{"formula": "LiCdBiF6", "sg": "No. 143", "xc": "PBEsol", "mean electron effective mass [electron masses]": 1.07}
{"formula": "C2F4", "sg": "P21/c", "case": "at 4 GPa", "xc": "DSH", "theoretical smallest direct gap [eV]": 9.924}